Computed values

| Formula | Symmetry | Case | Method | Result |
|---|---|---|---|---|
| Cs4Cu2PdS6 | P-1 | - | HSE06 | calculated min. direct gap 2.06 eV |
| Na2MnSbCl | P4/nmm, No. 129 | - | HSE06 | calculated min. direct gap 1.56 eV; calculated E_g^SOC 1.32 eV |
| CsAgCl2 | P4/nmm, No. 129 | - | r2SCAN | calculated min. direct gap 3.14 eV |
| Na5Ir2(HF2)F10 | C2, No. 5 | no spin | r2SCAN | calculated min. direct gap 2.09 eV |
| Sr3Mn4Hg2P6 | C2/m, No. 12 | - | HSE06 | calculated min. direct gap 1.23 eV; calculated E_g^SOC 1.23 eV |
| Si3Cl4F4 | Cc, No. 9 | - | HSE06 | calculated min. direct gap 2.94 eV |
| Tl2AgGaF6 | Fm-3m, No. 225 | - | HSE06 | calculated min. direct gap 4.57 eV |
| GaAlI2Cl2 | Fmm2, No. 42 | - | HSE06 | calculated min. direct gap 4.37 eV |
| CsBCl4 | I41/amd, No. 141 | - | r2SCAN+rVV10 | calculated min. direct gap 5.55 eV |
| NH4SiH2Cl | P-1, No. 2 | - | HSE06 | calculated min. direct gap 3.96 eV |
| Tl4ZnCl6 | Pmn21 | - | HSE06 | calculated min. direct gap 3.68 eV; calculated E_g^SOC 3.45 eV |
| CaAl2Se4 | Cccm, No. 66 | - | HSE06 | calculated min. direct gap 3.99 eV |